Simulation summary

When the Sr_Hf defect in hafnium oxide (space group Pca21, #29) (net magnetization 1 μB (q = -1), 0 μB (q = -2)) is calculated with hybrid DFT (HSE06) (remark: one charge is never the lowest (negative U)), the transition level ε(-2/-1) measured from the VBM is 1.09 eV and the transition level ε(-2/-1) measured down from the CBM is 5.00 eV.
We ran DFT (r2SCAN) on the Ge_Al–V_O pair in α-alumina (space group R-3c, #167) (total magnetic moment 0 μB for q = +3 and 1 μB for q = +2, metastable configuration at q = +3) (remark: one charge is never the lowest (negative U); the pair isn't bound at some charges; this method missed its lab check) and found that its transition level ε(+2/+3) measured from the VBM is 1.38 eV and its transition level ε(+2/+3) measured down from the CBM is 5.77 eV.